[DFT-HSE06] Ga2Se3 [I4_1md, no. 109]: ΔEf = -0.71 eV atom⁻¹ [observed: Ga2Se3 (phase not stated): formation enthalpy = -406 kJ/mol, or -0.841 eV/atom (298 K, emf cell)]